1. SnPbBr2I2 (Pm, no. 6): HSE06@PBE calculated minimum direct energy gap 2.438 eV
2. SnHgS2 (R3m, no. 160): DFT (r2SCAN) calculated minimum direct energy gap 0.680 eV
3. SnAs2Se4, atomically thin sheet, on the lattice of SnSc2Se4: hybrid DFT (HSE06) calculated minimum direct energy gap 0.484 eV
4. InScN2 (Cm, no. 8), -2.25% uniaxial strain along [010]: DFT (PBEsol) calculated minimum direct energy gap 1.272 eV